First-principles data

Q: What does DFT (PBEsol) give for ZnFe8 in I4/mmm?
A: The lowest zone-centre optic mode frequency (negative when imaginary) is 107.2 cm-1.

Task: estimate the SevenNet-l3i5 (machine-learned potential) result for Sn4Ir4In2Ca in I-42m.
Answer: lowest zone-centre optic mode frequency (negative when imaginary) 52.96 cm-1

Q: What does PET-MAD-S 1.6 (machine-learned potential) give for La4Ba2As3N2 in I4/mmm?
A: The lowest zone-centre optic mode frequency (negative when imaginary) is 30.10 cm-1.

Task: estimate the PET-OMat-S (machine-learned potential) result for Sc4RhCu2Ga in R-3m.
Answer: lowest zone-centre optic mode frequency (negative when imaginary) 80.80 cm-1

Task: estimate the PET-OMat-S (machine-learned potential) result for CuPdHf in I4mm.
Answer: lowest zone-centre optic mode frequency (negative when imaginary) 134.4 cm-1

Q: What does PET-MAD-S 1.6 (machine-learned potential) give for Zn5PdPt4 in P4/mmm?
A: The lowest zone-centre optic mode frequency (negative when imaginary) is 45.52 cm-1.

Task: estimate the MACE-MPA-0 (machine-learned potential) result for Au3Pd4Ta2 in C2/m.
Answer: lowest zone-centre optic mode frequency (negative when imaginary) 71.69 cm-1

Q: What does SevenNet-0 (machine-learned potential) give for InWO4 in Cmmm (remark: doubtful: it relaxed to a cell whose proportions differ from the given one's by over 8%)?
A: The lowest zone-centre optic mode frequency (negative when imaginary) is 100.7 cm-1.

Q: What does DFT (PBEsol) give for PdNb2Zr2 in I4/mmm?
A: The lowest zone-centre optic mode frequency (negative when imaginary) is 87.18 cm-1.

Q: What does MACE-MPA-0 (machine-learned potential) give for PdPt2B in Cmcm?
A: The lowest zone-centre optic mode frequency (negative when imaginary) is 44.84 cm-1.

Task: estimate the DFT (PBEsol) result for SnRhTe in P2_1/c.
Answer: lowest zone-centre optic mode frequency (negative when imaginary) 62.37 cm-1

Q: What does PET-OMat-S+D3(BJ) (machine-learned potential) give for Al4InAs3Sb2 in Cm?
A: The lowest zone-centre optic mode frequency (negative when imaginary) is 43.96 cm-1.